Calculated properties

We ran EAM (force field) on NiAg8 [I4/mmm, no. 139] and found that its elastic stiffness constant C44 is 53.03 GPa, its Poisson's ratio (Hill) is 0.358, its longitudinal wave speed c_L in a polycrystal is 3.926 km s⁻¹, its shear sound speed (polycrystalline) is 1.848 km s⁻¹ and its θ_D^el is 243.0 K. We ran PET-OMAD-S (machine-learned potential) on In2BAlAs4 [R3m, no. 160] and found that its elastic stiffness constant C44 is 26.05 GPa, its Poisson's ratio (Hill) is 0.312, its calculated Vickers hardness (empirical relation) is 4.267 GPa, its longitudinal wave speed c_L in a polycrystal is 4.502 km s⁻¹, its shear sound speed (polycrystalline) is 2.355 km s⁻¹ and its θ_D^el is 275.4 K. When ordered ZnS0.5Se0.25Te0.25 [R3m, no. 160] is calculated with PET-MAD-S 1.6 (machine-learned potential), the elastic stiffness constant C44 is 27.52 GPa, the Poisson's ratio (Hill) is 0.288, the longitudinal wave speed c_L in a polycrystal is 4.585 km s⁻¹, the shear sound speed (polycrystalline) is 2.502 km s⁻¹ and the θ_D^el is 294.4 K. We ran HSE12s on ZrPdCuSn [F-43m] and found that its elastic stiffness constant C44 is 70.38 GPa and its Poisson's ratio (Hill) is 0.372. We ran MACE-MPA-0 (machine-learned potential) on ordered Mg0.5Hg0.5O [R-3m, no. 166] and found that its elastic stiffness constant C44 is 8.02 GPa and its Poisson's ratio (Hill) is 0.347. We ran PBEsol on LiTaRuGe [F-43m, no. 216] and found that its elastic stiffness constant C44 is 126.3 GPa, its Poisson's ratio (Hill) is 0.302, its longitudinal wave speed c_L in a polycrystal is 5.318 km s⁻¹, its shear sound speed (polycrystalline) is 2.834 km s⁻¹ and its θ_D^el is 392.7 K. When ordered Cd0.5Hg0.25Zn0.25Se [P-4m2, no. 115] is calculated with PET-OMAD-S (machine-learned potential), the elastic stiffness constant C44 is 24.64 GPa, the Poisson's ratio (Hill) is 0.355, the longitudinal wave speed c_L in a polycrystal is 3.490 km s⁻¹, the shear sound speed (polycrystalline) is 1.655 km s⁻¹ and the θ_D^el is 185.3 K. When MgNbPt2 [P4/mmm, no. 123] is calculated with PBEsol, the elastic stiffness constant C44 is 119.8 GPa, the Poisson's ratio (Hill) is 0.270, the longitudinal wave speed c_L in a polycrystal is 4.765 km s⁻¹, the shear sound speed (polycrystalline) is 2.673 km s⁻¹ and the θ_D^el is 354.4 K. When AgHg2GaTe4 [I-42m, no. 121] is calculated with MACE-MPA-0 (machine-learned potential), the elastic stiffness constant C44 is 18.75 GPa, the Poisson's ratio (Hill) is 0.333, the longitudinal wave speed c_L in a polycrystal is 2.829 km s⁻¹, the shear sound speed (polycrystalline) is 1.417 km s⁻¹ and the θ_D^el is 145.2 K. We ran PET-OMat-S (machine-learned potential) on ZrPd2P2 [P-3m1, no. 164] and found that its elastic stiffness constant C44 is 59.61 GPa, its Poisson's ratio (Hill) is 0.335, its longitudinal wave speed c_L in a polycrystal is 5.417 km s⁻¹, its shear sound speed (polycrystalline) is 2.698 km s⁻¹ and its θ_D^el is 352.1 K. We ran PET-MAD-S 1.6 (machine-learned potential) on RaCd2As2 [P-3m1, no. 164] and found that its elastic stiffness constant C44 is 7.89 GPa, its Poisson's ratio (Hill) is 0.355, its longitudinal wave speed c_L in a polycrystal is 3.059 km s⁻¹, its shear sound speed (polycrystalline) is 1.451 km s⁻¹ and its θ_D^el is 157.9 K. We ran HSE06 on RuPtGaAl [F-43m, no. 216] and found that its elastic stiffness constant C44 is 105.2 GPa, its Poisson's ratio (Hill) is 0.323, its longitudinal wave speed c_L in a polycrystal is 5.356 km s⁻¹, its shear sound speed (polycrystalline) is 2.738 km s⁻¹ and its θ_D^el is 382.0 K. When Sc2ZrNbGe2 [P-4m2, no. 115] is calculated with MACE-MPA-0 (machine-learned potential), the elastic stiffness constant C44 is 52.29 GPa and the Poisson's ratio (Hill) is 0.313. When Pd3Al [P4/mbm] is calculated with SevenNet-l3i5 (machine-learned potential), the elastic stiffness constant C44 is 66.48 GPa, the Poisson's ratio (Hill) is 0.353, the longitudinal wave speed c_L in a polycrystal is 4.904 km s⁻¹, the shear sound speed (polycrystalline) is 2.335 km s⁻¹ and the θ_D^el is 316.4 K. When PtPdAl2 [Fm-3m, no. 225] is calculated with PBEsol, the elastic stiffness constant C44 is 90.39 GPa, the Poisson's ratio (Hill) is 0.377, the longitudinal wave speed c_L in a polycrystal is 4.952 km s⁻¹, the shear sound speed (polycrystalline) is 2.202 km s⁻¹ and the θ_D^el is 305.6 K. When ordered MgS0.8Se0.2 [R3m, no. 160] is calculated with MACE-MPA-0 (machine-learned potential), the elastic stiffness constant C44 is 15.70 GPa, the Poisson's ratio (Hill) is 0.347, the longitudinal wave speed c_L in a polycrystal is 5.904 km s⁻¹, the shear sound speed (polycrystalline) is 2.857 km s⁻¹ and the θ_D^el is 331.2 K.